First-principles data

Task: estimate the HSE result for orthorhombic V₃Cr [Immm, No. 71].
Answer: ΔE_f 0.18 eV atom⁻¹

Q: What does r²SCAN give for InRhF6 [R-3]?
A: The ΔE_f is -2.29 eV atom⁻¹.

Q: What does PBE0 give for rhombohedral InGaAl₂N₄ [R3m, No. 160] (-2.4% equibiaxial strain in (0001))?
A: The calculated E_g is 2.78 eV.

Task: estimate the r²SCAN+SOC result for orthorhombic Ba₂PdCuP₂ [Amm2, No. 38].
Answer: cell volume per atom 23.9 Å³/atom

Task: estimate the GW (G₀W₀@HSE06) result for tetragonal AgCd₂GaSe₄ [I4̄2m, No. 121].
Answer: calculated E_g 1.68 eV
In the lab, AgCd2GaSe4 (phase not stated) shows a band gap of 1.7 eV (293 K, approximate value).

Task: estimate the PET-MAD-S 1.6 (machine-learned potential) result for rhombohedral Mg₇Se₃Te₄ [R3m, No. 160].
Answer: second-order elastic constant C44 12.56 GPa, isotropic Poisson ratio (VRH) 0.334, longitudinal sound velocity v_l (polycrystalline) 4.085 km/s, polycrystalline transverse sound velocity 2.038 km/s and elastic Debye temperature θ_D 218.2 K

Q: What does GGA-PBEsol give for rhombohedral HgZn₅S₄Te₂ [R3, No. 146]?
A: The elastic Debye temperature θ_D is 257.9 K.

Task: estimate the HSE result for trigonal IrPt₅Ni₃ [P31m, No. 157].
Answer: magnetization M 0.69 Bohr magnetons per atom

Q: What does BEEF-vdW give for tetragonal Sr₂BiH₂ [I4/mmm, No. 139]?
A: The N(E) within ~0.4 eV of E_F is 0.169 states/eV per atom.

Q: What does HSE give for CoNiO3 [R-3]?
A: The magnetization M is 0.20 Bohr magnetons per atom.

Q: What does MACE-MPA-0 (machine-learned potential) give for TlSe-type In₀.₅Ga₀.₅Te (at 4 GPa)?
A: The cell volume per atom is 27.7 Å³/atom.

Task: estimate the SCAN+rVV10 result for tetragonal V₂Pd [P4/nmm, No. 129].
Answer: cell volume per atom 13.7 Å³/atom

Task: estimate the AM05 result for monoclinic ordered Si₀.₅Ge₀.₁₂₅Sn₀.₃₇₅ [P2, No. 3] (+1.2% [001] uniaxial strain).
Answer: cell volume per atom 25.7 Å³/atom

Q: What does r²SCAN give for tetragonal Ag₂CuSbTe₄ [I4̄2m, No. 121] (+1% [100] uniaxial strain)?
A: The wavenumber of the lowest-lying optical phonon at the Brillouin zone centre (negative if imaginary) is 36.92 1/cm.

Task: estimate the WC result for Hf2NiAu [P4mm].
Answer: calculated E_g 0.00 eV

Task: estimate the GGA-PBEsol result for tetragonal SrAgZnGe₂ [I4̄m2, No. 119].
Answer: wavenumber of the lowest-lying optical phonon at the Brillouin zone centre (negative if imaginary) 47.42 1/cm